First-principles data

optB88-vdW//r²SCAN+rVV10 run on amorphous SiO₂ surface with an OH density of 4.1 nm⁻², reaction Ru(tmm)(CO)3 → Ru(tmm)(CO)2* + CO (Ru(tmm)(CO)3 = tricarbonyl(trimethylenemethane)ruthenium) at a full inhibitor layer of CF3COOH (bound by CF3COOH + OH* → C2O2F3* + H2O; 3.4 per nm²), less one molecule per cell,, 1.45 nm² surface unit cell (remark: not checked against measurements; an unconfirmed saddle; one patch of a glass that a learned potential made; the slab has a lower form) finished: apparent barrier (transition state vs. separated reactants) = 0.99 eV, activation energy from the adsorbed state = 1.80 eV, shift of the transition-state energy by the inhibitor, inhibited less uninhibited surface, each at its best site = 0.29 eV
r²SCAN+rVV10 run on bare TiN(100), reaction [C2H2N3]* + Ru(tmm)(CO)3 → [C2H2N3]Ru(tmm)(CO)2* + CO (Ru(tmm)(CO)3 = tricarbonyl(trimethylenemethane)ruthenium) at a full inhibitor layer of 1,2,4-triazole (bound by triazole → C2H2N3* + ½ H2; 5.6 per nm²), less one molecule per cell,, 1.78 nm² cell (remark: not checked against measurements; its electronic state is in doubt) finished: apparent barrier (transition state vs. separated reactants) = 0.76 eV, activation energy from the adsorbed state = 1.74 eV, final-state energy with products adsorbed, relative to reactants at infinite separation = 0.28 eV, net reaction energy with reactants and products at infinite separation = 0.46 eV
r²SCAN+rVV10 run on bare ruthenium(0001), reaction RuCp2 → C10H9Ru* + H* (by C-H scission; RuCp2 = bis(cyclopentadienyl)ruthenium) at a full inhibitor layer of aniline (bound by aniline → C6H6N* + ½ H2; 1.9 per nm²), less one molecule per cell,, 1.57 nm² surface unit cell (remark: not checked against measurements) finished: apparent barrier (transition state vs. separated reactants) = -1.60 eV, activation energy from the adsorbed state = 0.80 eV, shift of the transition-state energy by the inhibitor, inhibited less uninhibited surface, each at its best site = 0.48 eV, final-state energy with products adsorbed, relative to reactants at infinite separation = -2.16 eV
rev-vdW-DF2//r²SCAN+rVV10 run on amorphous Si3N4 with 4.3 NH2 and 4.3 NH per nm², reaction N-H* + MoCl5 → N-MoCl4* + HCl at a full inhibitor layer of 1,2,4-triazole (bound by triazole + NH2* → C2H2N3* + NH3; 3.4 per nm²), 1.16 nm² cell (remark: not checked against measurements; its edge-sharing tetrahedra may be unusually reactive; one patch of a glass that a learned potential made; the slab has a lower form) finished: apparent barrier (transition state vs. separated reactants) = 1.56 eV, activation energy from the adsorbed state = 2.94 eV, shift of the transition-state energy by the inhibitor, inhibited less uninhibited surface, each at its best site = 2.39 eV, final-state energy with products adsorbed, relative to reactants at infinite separation = 0.59 eV, net reaction energy with reactants and products at infinite separation = 0.23 eV
r²SCAN+rVV10 run on bare copper(111), reaction HfCl4 → HfCl3* + Cl* at a full inhibitor layer of hexafluoroacetylacetone (enol) (bound by Hhfac → C5HO2F6* + ½ H2; 2.7 per nm²), less one molecule per cell,, 1.48 nm² surface unit cell (remark: not checked against measurements; the inhibitors move aside, over an unknown barrier) finished: apparent barrier (transition state vs. separated reactants) = -1.02 eV, activation energy from the adsorbed state = 0.22 eV, shift of the transition-state energy by the inhibitor, inhibited less uninhibited surface, each at its best site = 0.09 eV, final-state energy with products adsorbed, relative to reactants at infinite separation = -1.15 eV
rev-vdW-DF2//r²SCAN+rVV10 run on amorphous WO₃ surface bearing 4.1 OH groups per square nanometer, a model of the native oxide on W metal, reaction HfCp(OMe)3 → Hf(C5H5)(OMe)2* + OMe* (HfCp(OMe)3 = (cyclopentadienyl)trimethoxohafnium), 1.46 nm² surface unit cell (remark: r2SCAN+rVV10 missed its lab check on barriers; a lower path may exist; one patch of a glass that a learned potential made; other bonds change too) finished: apparent barrier (transition state vs. separated reactants) = -1.22 eV
optB88-vdW//r²SCAN+rVV10 run on amorphous Al₂O₃ surface with an OH density of 7.2 nm⁻², reaction O-H* + MoO2Cl2 → O-MoO2Cl* + HCl at a full inhibitor layer of dichlorodimethylsilane (bound by SiMe2Cl2 + H* → SiC2H6Cl* + HCl; 3.6 per nm²), 1.11 nm² surface unit cell (remark: not checked against measurements; one patch of a glass that a learned potential made; the slab has a lower form) finished: apparent barrier (transition state vs. separated reactants) = 2.03 eV, activation energy from the adsorbed state = 2.56 eV, final-state energy with products adsorbed, relative to reactants at infinite separation = 1.76 eV, net reaction energy with reactants and products at infinite separation = 1.00 eV
optB88-vdW//r²SCAN+rVV10 run on amorphous HfO₂ surface with an OH density of 6.7 nm⁻², reaction O-[C5H13O2Si]* + Hf(MeCp)2Me(OMe) → O-Hf(MeCp)2(OMe)* + [C5H13O2Si]Me* (Hf(MeCp)2Me(OMe) = methoxo(methyl)bis(methylcyclopentadienyl)hafnium) at a full inhibitor layer of trimethoxy(propyl)silane (bound by Si(nPr)(OMe)3 + H* → SiC5H13O2* + CH4O; 2.5 per nm²), less one molecule per cell,, 1.19 nm² surface unit cell (remark: not checked against measurements; a spectator ligand has slipped on or left its metal; an unconfirmed saddle; one patch of a glass that a learned potential made) finished: apparent barrier (transition state vs. separated reactants) = 0.80 eV, activation energy from the adsorbed state = 2.17 eV
rev-vdW-DF2//r²SCAN+rVV10 run on amorphous TiO2 with 4.1 OH per nm², reaction O-[C3H9Si]* + Ru(EtCp)2 → O-Ru(EtCp)* + [C3H9Si]EtCp (Ru(EtCp)2 = bis(ethylcyclopentadienyl)ruthenium) at a full inhibitor layer of (dimethylamino)trimethylsilane (bound by SiMe3(NMe2) + H* → SiC3H9* + C2H7N; 3.4 per nm²), less one molecule per cell,, 1.46 nm² cell (remark: not checked against measurements; one patch of a glass that a learned potential made) finished: apparent barrier (transition state vs. separated reactants) = 3.26 eV, activation energy from the adsorbed state = 4.15 eV, final-state energy with products adsorbed, relative to reactants at infinite separation = 2.28 eV, net reaction energy with reactants and products at infinite separation = 2.68 eV
optB88-vdW//r²SCAN+rVV10 run on bare W(110), reaction Hf(NMe2)4 → Hf(NMe2)3* + NMe2* (Hf(NMe2)4 = tetrakis(dimethylamido)hafnium) at a full inhibitor layer of methanesulfonic acid (bound by MeSO3H → CH3SO3* + ½ H2; 6.1 per nm²), 1.48 nm² cell (remark: not checked against measurements; an inhibitor lifts off the surface, over an unknown barrier; from a constrained structure, not a true saddle; includes a rearrangement of the surface; the inhibitors move aside, over an unknown barrier) finished: apparent barrier (transition state vs. separated reactants) = 3.04 eV, activation energy from the adsorbed state = 4.00 eV, shift of the transition-state energy by the inhibitor, inhibited less uninhibited surface, each at its best site = 6.01 eV
PBE0-D3(BJ) on r²SCAN+rVV10 geometries run on glassy InGaZnO₄, reaction Ga-O + H2 → Ga-H + H-O of one molecule with one Ga-O bond, attack at Ga 4-fold coordinated by O, leaving O linked to 2 Ga and 1 Zn at 89° and 96° to the reacting bond, one 1.84 Å bond chosen for low product energy (remark: barely checked against measurements; a learned potential made the glass; probably about 0.2 eV too low, to judge by coupled cluster on molecules; the search is unsure in glasses with a metal; reducing the cations instead may be far more favourable; leaves out any barrier to the bond's final parting) finished: transition state energy ETS (referenced to the free gas and pristine glass) = 1.64 eV, reaction barrier measured from the molecule's most stable state beside the bond = 0.78 eV
rev-vdW-DF2//r²SCAN+rVV10 run on bare Mo(110), reaction Ru(tmm)(CO)3 → Ru(tmm)(CO)2* + CO* (Ru(tmm)(CO)3 = tricarbonyl(trimethylenemethane)ruthenium) at a full inhibitor layer of pyridine (bound by pyridine → C5H4N* + ½ H2; 4.6 per nm²), 1.54 nm² cell (remark: not checked against measurements; from a constrained structure, not a true saddle) finished: apparent barrier (transition state vs. separated reactants) = 2.84 eV, activation energy from the adsorbed state = 3.26 eV, shift of the transition-state energy by the inhibitor, inhibited less uninhibited surface, each at its best site = 7.59 eV